Computed values

Calculations on NaSrGaO3 [Cc] with HSE06 yield a calculated lowest direct bandgap of 4.49 eV and a calculated band gap including spin-orbit coupling of 4.48 eV.

Calculations on Ba4Ta2S9 [P2/c] with r2SCAN yield an E_f of -1.91 eV atom⁻¹.